Computed values

calcium gallium nitride (Ca3Ga2N4) [#15], gallium self-interstitial by HSE06 -> (-2/-3) CTL above the VBM 2.51 eV, (-2/-3) CTL below the CBM 0.67 eV